DFT results

DFT (r2SCAN) gives an O atom (bonded to 1 In, 1 Ga and 1 Zn; 3.55 Å from the defect) at an O vacancy (charge 0; the missing O was bonded to 2 Ga and 1 Zn; nearest metals Ga at 1.5 Å, Ga at 1.6 Å, Zn at 1.9 Å, Zn at 3.1 Å and Ga at 3.7 Å) in amorphous InGaZnO<sub>4</sub> with a low mass density of 5.24 g cm⁻³ (remark: such values missed their lab check; a learned potential made the glass) a quadrupole coupling C_Q of ¹⁷O of 4.76 MHz and a field-gradient asymmetry η of 0.66.